According to DFT-HSE06, Sb₄O₅I₂ [P2₁/c] has a computed smallest direct band-gap energy E_g,dir of 3.02 eV.
At the r2SCAN+U with independent particles and HSE06's gap, where absorption reaches 1 per μm level, Mn2In2O7 [Fd-3m] (gap: HSE06, wavelength: 589, thickness: 200) (remark: by direct transitions alone, 0.59 eV above the indirect gap) shows a threshold energy hν for an absorption coefficient of 1 per micron of 3.24 eV.
At the DFT-r2SCAN level, Zr₄Fe₂N [Fd3̄m] shows a volume per atom of 16 Å³ per atom.
According to DFT-r2SCAN, MnFe8 [I4/mmm] has a computed energy gap of 0.0 eV.